First-principles data

Compound & System & Method & Remark & Segregation energy from a substitutional site in bulk WSi2 (negative if bound) [eV] \\
\hline
As substituting for Si at the (211) twin boundary in C11b WSi2 & substituting on the most compressed Si site, one solute atom per 0.85 nm² & r2SCAN meta-GGA & not checked against measurements & -0.03 \\
P substituting for Si at the tetragonal WSi$_2$(110)/Ti-terminated TiN(111) coincidence interface & most compressed Si site substituted (one solute per 0.71 nm²), 4:9 commensurate cells, misorientation 0.2°, TiN strains 1.2% and 0.4% & r2SCAN meta-GGA & not checked against measurements; an idealized interface, with no sites tried inside the TiN & -0.74 \\